DFT results

BaScAgSe₃ (P2₁/m, No. 11), (001) plane strained biaxially by -0.8% / r²SCAN / longest Ba bond length in the first coordination shell 3.547 Å / strain component in the direction normal to (001) 0.754 %
orthorhombic BaSi₂, under 4 GPa / r²SCAN / longest Ba bond length in the first coordination shell 3.634 Å / volumetric strain -9.199 %
BaNiPb₂ (Cmcm, No. 63), [100] axis strained uniaxially by +0.5% / r²SCAN / longest Ba bond length in the first coordination shell 3.887 Å / mean lateral strain ε_lat -0.121 %